Calculated properties

We ran r2SCAN on r2SCAN+rVV10 geometries on a free-standing (110) film of 6 cation layers cut from tetragonal (P42/nmc) HfO2 (indexed on a 3.6 × 3.6 × 5.2 Å cell, with 1 NH3 taken up on each face per 26 Å² cell) (remark: not checked against measurements; it may have no barrier to the lower form; sensitive to the arrangement of H; only metastable) and found that its absolute electrostatic potential energy difference between the vacuum regions on either side of the slab is 0.02 eV.
When a Pbcn TiO₂ (110) slab model (α-PbO₂ prototype, 4 cation layers, no substrate) (orientation given for a 4.5 × 5.5 × 4.9 Å bulk cell, each surface carrying 2 adsorbed HF per 35 Å²) is calculated with r2SCAN on r2SCAN+rVV10 geometries (remark: not checked against measurements; sensitive to the arrangement of H), the absolute electrostatic potential energy difference between the vacuum regions on either side of the slab is 0.00 eV.
We ran r2SCAN on r2SCAN+rVV10 geometries on a free-standing β-Ga₂O₃ (010) slab (C2/m phase) with 10 cation layers (orientation given for a 12.2 × 3.0 × 5.8 Å bulk cell, each surface carrying 3 adsorbed NH₃ per 69 Å²) (remark: not checked against measurements; sensitive to the arrangement of H) and found that its absolute electrostatic potential energy difference between the vacuum regions on either side of the slab is 0.00 eV.
We ran r2SCAN on r2SCAN+rVV10 geometries on a free-standing (112̄0) La₂O₃ slab (hexagonal, P-3m1) comprising 8 cation layers (orientation given for a 3.9 × 3.9 × 6.1 Å bulk cell, each surface carrying 2 adsorbed HF per 41 Å²) (remark: not checked against measurements; sensitive to the arrangement of H) and found that its absolute electrostatic potential energy difference between the vacuum regions on either side of the slab is 0.01 eV.